Calculations on Sr3LaZrNb3O12 (C2/c) with DFT-r2SCAN yield a net moment of 0.0 μB per atom.
Calculations on cubic sodium tetraselenoantimonate (I-43m, #217) with G0W0@r2SCAN (with r2SCAN's spin-orbit coupling added) yield a calculated least direct gap by G0W0 with spin-orbit coupling of 2.48 eV and a calculated excess of the least direct gap over the band gap by G0W0 with spin-orbit coupling of 0.00 eV.
With r2SCAN+U, we obtain for Mg3Ni3Fe2O9 (P31m) a volume of 10 Å³ per atom.
With r2SCAN+U, we obtain for LiFeO2 (Pna21) a density of 3.57 g/cm³ and an energy above competing phases of 12 meV/atom. As measured, LiFeO2 (cubic, Fm-3m) has a density of 4.368 g/cm³ (single crystal).
With DFT-r2SCAN, we obtain for ZnAt2 (P-3m1, #164) a density of 7.33 g/cm³ and an energy above competing phases of 124 meV/atom.
With r2SCAN+rVV10, we obtain for cobalt palladium antimonide (CoPdSb2) (P-3m1, #164) a largest atomic moment of 0.52 μB, a magnetisation of 0.00 T, a size of the spin polarisation at Fermi level of 0.00 % and a lead of parallel spins over the best other order of -8 meV per magnetic atom.
With DFT-r2SCAN, we obtain for MnNb2N3 (P63/mmc) a density of 7.54 g/cm³, an energy above competing phases of 29 meV/atom, a cohesive energy of 6.14 eV/atom and a states at Fermi level of 0.23 per eV per atom.
With DFT-r2SCAN, we obtain for silver iron disulfide (AgFeS2) (Pna2_1, #33) a shear modulus of 16 GPa and a Young's modulus of 44 GPa.
Calculations on lithium tungsten manganese hydride (Li4W2Mn3H18) (Imm2, #44) with DFT-r2SCAN yield a density of 5.55 g/cm³, an energy above competing phases of 91 meV/atom, a cohesive energy of 2.81 eV/atom and a states at Fermi level of 0.12 per eV per atom.
Calculations on ruthenium germanide (Ru3Ge2) (P2_1, #4) with DFT-r2SCAN yield an energy of formation of -0.2 eV per atom.
Calculations on lithium scandium vanadium oxide (LiScVO4) (Cmcm, #63) with DFT-r2SCAN yield a shear modulus of 57 GPa and a Young's modulus of 148 GPa.
With DFT-r2SCAN, we obtain for the Fe-Pt compound Fe5Pt2 (R-3m, #166) a shear modulus of 67 GPa and a Young's modulus of 181 GPa.